First-principles data

formula & space group & theory & mean first-shell distance ⟨R⟩ for the Ge site [Å] \\
\hline
Bi$_{3}$Cu$_{2}$Ge$_{2}$P & C2 & DFT (r2SCAN) & 2.348 \\